Computed values

formula; space group; functional; remark; E_mix (ref. NbSi2 and TiSi2, both Cmcm) [meV atom⁻¹]
Ti3NbSi8; Cm; LAK; doubtful: it includes the strain energy of another functional's geometry; -0.053